- AuCu2Zn [P4/mmm], Ga_{Zn}, 1 of 8 replaced: r2SCAN meta-GGA lattice constant a 3.809 Å, lattice parameter c 3.741 Å, mean distance between the dopant and its 12 nearest neighbours 2.679 Å, volume change per atom 0.282 %
- B8 AlAs, N_{As}, 1 of 24 replaced: HSE06 hybrid DFT D(E) averaged from about 0.4 eV below to about 0.4 eV above EF 0.157 states/eV per atom
- Zr2V3Ir [R-3m]: PET-MAD-S 1.6 (machine-learned potential) G_Hill 55.19 GPa, polycrystalline Young's modulus (Hill) 145.8 GPa, C11 189.8 GPa, C12 102.4 GPa, C13 100.9 GPa, C33 242.6 GPa
- TaW4N5 [Cm], Sb substituting for W (site 1 of 2), 1 in 12: DFT (PBEsol) D(E) averaged from about 0.4 eV below to about 0.4 eV above EF 0.270 states/eV per atom